compound, symmetry, system, method, remark, result
Sr2Ag4ZnSn3, C222, -, r²SCAN, -, "near-Fermi-level density of states (DOS, window half-width ≈ 0.4 eV) 0.423 states/eV per atom"
Ba3Ru2NiO9, No. 164, "neutral Ba monovacancy (V_Ba) (site 1 of 2), 30-site supercell, all Δμ = 0 relative to the elemental phases", r2SCAN-L, not the ground state; doubtful: it includes the strain energy of another functional's geometry, defect formation enthalpy ΔH_f 8.60 eV